Computed values

compound, case, functional, remark, binding energy (positive if bound) relative to 2 separate atoms of interstitial F 0.3 Å into the monolayer MoS2 (Fermi level at the CBM of monolayer MoS2) [eV]
an S vacancy with added 2 F near the interface of amorphous HfO2 on monolayer MoS2, 1.5 Å into the monolayer MoS2 from interface 1, r2SCAN+rVV10, one site in one model; a nearby site is lower; a lower state of another sort isn't counted; a broken-symmetry spin state; not checked against measurements, -0.92